compound  space group  method  remark  result
C₂₂H₂₄Se₄  P1̄, No. 2  rVV10  doubtful: the cell isn't fully relaxed  min. optical phonon freq. at Γ (imag. as negative) -27.31 cm-1
Al₂PtRu  P4/mmm, No. 123  vdW-DF2  -  min. optical phonon freq. at Γ (imag. as negative) 97.87 cm-1; reflectivity at 589 nm 51.03 %; refractive index at a wavelength of 589 nm 3.252; k (589 nm) 2.913; refractive index at a wavelength of 193 nm 2.211; k (193 nm) 2.092
AlAg₂NaBr₆  Fm3̄m, No. 225  PET-MAD-S 1.6 (machine-learned potential)  -  min. optical phonon freq. at Γ (imag. as negative) -89.40 cm-1
C₄H₆Cl₁₀Sn₄  P1̄, No. 2  PET-MAD-S 1.6+D3(BJ) (machine-learned potential)  -  min. optical phonon freq. at Γ (imag. as negative) 33.72 cm-1